Crystal & Symmetry & Theory & Remark & ΔH_mix relative to MgHgZn2Se4 (I-42m) and MgHgZn2Te4 (I-42m) [meV/atom] \\
\hline
MgHgZn2Te2Se2 & #5 & PBE0 & doubtful: it includes the strain energy of another functional's geometry & 9.836 \\